Computed values

At the DFT (PBE) level, rock-salt CaSe (Fm-3m) shows an electron band mass of 0.37 m0.
At the r2SCAN meta-GGA level, Mg2CdZnSe2S2 (Cm) (4 + 4 superlattice) (remark: doubtful) shows an electron band mass of 0.27 m0.
According to DFT (PBE), CdZnSeS (Pmm2) ((1,1) superlattice) has an average distance d_avg from S to the 4 nearest atoms of 2.481 Å.
Measurements on Co (Fm-3m) find a saturation moment per atom of 1.7 μB (fcc, bulk phase value). According to DFT (PBE), Co (Fm-3m) has a magnetic moment per atom of 1.7 μ_B/atom.
At the PBE+D3(BJ) level, a 2D form of In₂Te₃ (diindium tritelluride) shows a ΔHf of -0.1 eV per atom.
At the DFT (PBEsol) level, Co₂PdPtNi₂ (P3m1) ((2,2) superlattice) shows a ΔHf of 0.0 eV per atom.
At the HSEsol level, a 2D form of ordered In₀.₅Ga₀.₅Se (remark: doubtful) shows a VBM depth below vacuum of 6.4 eV.
At the MACE-MPA-0 (machine-learned potential) level, Sc₂TaNbO₈ (P-1) ((2,2) superlattice) shows a bulk modulus of 162 GPa.